DFT results

| crystal | space group | case | method | remark | result |
|---|---|---|---|---|---|
| (1 0 1)-oriented ZnMg₄Sr₅ surface | P4/mmm | slab thickness = 4.0 Å | DFT (PBEsol) | - | mean NN distance 3.330 angstrom; distance between the top and bottom atomic planes of the slab 2.956 angstrom; minimum interatomic distance 3.193 angstrom |
| Sn₂Ge₂RuP₄ | P1 | - | PBEsol0 | - | theoretical band-gap energy 2.1 eV |
| (1 0 0)-oriented Al₂SrTe₄ surface | P4/nbm | slab thickness = 12.3 Å | r2SCAN+rVV10 | - | electron affinity χ 3.6 eV |
| Sc5SbBi4 | Immm | neutral Sc vacancy (site 1 of 3), 30-atom cell | r2SCAN meta-GGA | - | average outward relaxation of the first-neighbor shell around the defect -0.030 angstrom; maximum atomic displacement in the host lattice 0.064 angstrom |
| (0 1 0)-oriented NiPtCo₄Fe₄ surface | Amm2 | slab thickness = 5.4 Å | PET-OMat-S (machine-learned potential) | - | E_surf 2.4 J m-2 |
| hexagonal Ga2S3 | P61 | As substituting for Ga (site 1 of 2), 1 in 12 | PET-OMat-S (machine-learned potential) | - | substitution energy E_sub 2.1 eV |
| (1 0 0)-oriented AgLaSb₂ surface | P4/nmm | slab thickness = 6.6 Å | r2SCAN meta-GGA | doubtful | electronic DOS in a window of about ±0.2 eV centered on the Fermi energy 0.546 states/eV per atom |
| TiCoSi | P21/m | - | DFT (PBEsol) | - | volume 13 Å³ per atom |
| (0001)-oriented In₃ZrHf₃ surface | P6₃/m | slab thickness = 10.0 Å | MACE-MPA-0 (machine-learned potential) | - | E_surf 1.1 J m-2 |
| Pb₆SSe₄Te | P1 | neutral S antisite on the Pb site (next to 6 Se), supercell size: 36 atoms | DFT-LDA | - | total magnetic moment per cell 1.999 μ_B; maximum spin magnetic moment on a single atom 0.825 μ_B |
| Hg₃CdSeTe₃ | R3m | Sb atom occupying a Se lattice site, 1 out of 4 | DFT (PBEsol) | - | substitution energy E_sub 1.0 eV |
| Ru3B | Cmcm | - | DFT (PBEsol) | - | volume 11 Å³ per atom |
| (101̄1)-oriented AlP₃ surface | R3̄m | slab thickness = 10.2 Å | r2SCAN meta-GGA | - | theoretical band-gap energy 0.9 eV |
| CuAg₉ | Pmmm | - | DFT (PBEsol) | - | softest optical mode frequency at q = 0 (negative if unstable) 27.72 cm-1 |
| LaLuO₂ | R3̄m | - | r2SCAN meta-GGA | - | E_f -3.1 eV per atom |
| (112̄0)-oriented TaCaN₂ surface | R3̄m | slab thickness = 9.4 Å | rev-vdW-DF2 | - | theoretical band-gap energy 0.0 eV |